DFT results

Compound & Symmetry & System & Functional & Remark & Result \\
\hline
TiSi$_{2}$ & Cmcm, orthorhombic & $\mathrm{He_{i}}$ migration & PBEsol on rescaled r²SCAN geometries & not checked against measurements; reaching this path from the most stable site may cost more & activation energy for migration along [001] neglecting zero-point energy 0.89 eV; activation energy for migration parallel to [001] including r2SCAN zero-point energy 0.83 eV \\
Si$_{2}$CN$_{4}$ & Aea2, orthorhombic & $\mathrm{B_{i}}$, with chemical potentials relative to the elements of -2.75 eV for B & r²SCAN with HSE06 band edges & a lower state may be missing; the host itself is unstable; the chemical potentials are unsure; not checked against measurements & E$_{f}$(q = +1, E$_{F}$ = E$_{VBM}$) 2.25 eV \\
wurtzite GaN & P6$_{3}$mc, hexagonal & nearest-neighbor $\mathrm{V_{N}}$–$\mathrm{S_{N}}$ pair, charge 0, Cs symmetry, local vibrational mode: the 3rd highest of 3, in a phonon gap & HSE06 at r²SCAN's lattice & its lab check passed, but had no case like this; the structure may be metastable in r2SCAN & vibrational frequency in the harmonic approximation 352 cm^-1 \\
surface-fluorinated ($\bar{1}$11)-oriented monoclinic HfO$_{2}$ (fluorine areal density 18.3 nm⁻²) & - & surface Hf atom (bonded to 3 O and 4 F, and to F of the adsorbate; 2.2 Å below the adsorbate-free surface's top heavy atom) beside intact adsorbed hexafluorobutadiene, coverage 0.76 per nm² & r²SCAN on r²SCAN+rVV10 geometries & the surface is metastable, as it has a lower form; less sure, as electrons probably drifted into a level that the hole pulls down & Bader charge of Hf with the core hole (hole charge included) 2.86 e \\